Computed values

Formula	Space group	Case	Theory	Result
rhombohedral YInS₂ (yttrium indium sulfide)	R3̄m, No. 166	temperature: 600, bands: hse06, carriers: holes, doping: 19	strained cells' stresses (r2SCAN+rVV10)	longitudinal modulus, as AMSET was given it 85 GPa
rhombohedral RhCo₃Mg₆Cu₁₃Sb₃O₂₆	R3, No. 146	-	r2SCAN+U	net moment 0.00 μB per atom
tetragonal GaInCuAgTe₄	I4̄, No. 82	temperature: 900, bands: hse06, carriers: holes, doping: 19	phonons at Γ and the response to a field (r2SCAN+rVV10)	static permittivity, as AMSET was given it 13.0; polar phonon's effective energy 21 meV
trigonal Pt₂Se₃S	P3̄m1, No. 164	(011̄4) surface plane	r2SCAN+rVV10	surface energy 0.97 J/m²